First-principles data

We ran LAK on 4H hexagonal Ag (under +6.75% shear between [1-100] and [0001]) and found that its electronic density of states near the Fermi level (within about 0.2 eV) is 0.261 states/eV per atom.

We ran PET-OMAD-S (machine-learned potential) on Ga2PAs in Cm, no. 8 (+3% equibiaxial strain in (001)) and found that its strain energy is 14.81 meV per atom and its average in-plane stress (tensile positive) is 3.592 GPa.

When PtGe3Se3Te in P4/mmm (-2% uniaxial strain along [110]) is calculated with DFT (r2SCAN), the ⟨ε_⊥⟩ is 0.648 %.

When AlGaIn2O4 in P-31m, no. 162 is calculated with MACE-MPA-0 (machine-learned potential), the ΔH_f is -1.86 eV/atom.

We ran DFT (LDA) on K2Cs in P63/mmc, no. 194 (-2% equibiaxial strain in (0001)) (remark: doubtful) and found that its strain energy is 2.671 meV per atom.

When SnPbZrHfO6 in Imm2 is calculated with DFT-PBEsol, the ΔH_f is -2.58 eV/atom.

We ran PET-MAD-S 1.6+D3(BJ) (machine-learned potential) on AlGa3P4 in Amm2, no. 38 (under an applied pressure of 1.5 GPa) and found that its mean atomic volume is 19.7 Å3/atom.

When a freestanding sheet of Sn2VS6 (ε_biax = +2% in plane) is calculated with PET-OMat-S (machine-learned potential), the strain energy is 7.416 meV per atom and the mean in-plane stress (σ_xx + σ_yy)/2 (negative in compression) is 1.509 N/m.